First-principles data

r2SCAN run on InAl3SbAs3 (space group Pm) finished: mean bond length between the Al site and its 4 nearest neighbours = 2.532 Å
r2SCAN run on Al3PAsSb (space group Cm, #8) finished: mean bond length between the Al site and its 4 nearest neighbours = 2.503 Å
r2SCAN run on Al2S2Te (space group I41md), on the lattice of Ga2S2Te finished: mean bond length between the Al site and its 4 nearest neighbours = 2.369 Å
PBEsol run on CsAlTe2 (space group C2, #5) finished: mean bond length between the Al site and its 4 nearest neighbours = 2.624 Å
r2SCAN run on Al5P2As3 (space group C2, #5) finished: mean bond length between the Al site and its 4 nearest neighbours = 2.424 Å
r2SCAN run on Y2Cu3Al (space group Cm, #8) finished: mean bond length between the Al site and its 4 nearest neighbours = 2.546 Å
r2SCAN run on NaCd2AlSe3S (space group Cm, #8) finished: mean bond length between the Al site and its 4 nearest neighbours = 2.354 Å
HSE06+D3 run on Al2TeS4 (space group C2/m, #12) finished: mean bond length between the Al site and its 4 nearest neighbours = 2.278 Å
r2SCAN run on Al6P3SbAs2 (space group Cm, #8) finished: mean bond length between the Al site and its 4 nearest neighbours = 2.453 Å
r2SCAN run on AlSi3C3N (space group Pm, #6) finished: mean bond length between the Al site and its 4 nearest neighbours = 1.959 Å
r2SCAN run on Al6SbAs5 (space group Cm) finished: mean bond length between the Al site and its 4 nearest neighbours = 2.536 Å
HSE06 run on AlGa3Se4Te2 (space group Cm, #8) finished: mean bond length between the Al site and its 4 nearest neighbours = 2.507 Å
r2SCAN run on Al3P2Sb (space group Cm, #8) finished: mean bond length between the Al site and its 4 nearest neighbours = 2.476 Å
r2SCAN run on Al2PAs (space group C2/m, #12) finished: mean bond length between the Al site and its 4 nearest neighbours = 2.476 Å
r2SCAN run on Al2SSeTe (space group Cm, #8) finished: mean bond length between the Al site and its 4 nearest neighbours = 2.443 Å
r2SCAN run on AlPS2Se2 (space group C2, #5) finished: mean bond length between the Al site and its 4 nearest neighbours = 2.342 Å
HSE06 run on CdAl2Te2Se2 (space group C2, #5) finished: mean bond length between the Al site and its 4 nearest neighbours = 2.516 Å
r2SCAN run on AgHg2AlSe3S (space group Cm, #8) finished: mean bond length between the Al site and its 4 nearest neighbours = 2.369 Å